First-principles data

## TiMnRhSi [F4̄3m, cubic]
r²SCAN results
mean on site force constant (Ti): 231 N/m
mean on site force constant (Mn): 218 N/m
mean on site force constant (Rh): 252 N/m
mean on site force constant (Si): 161 N/m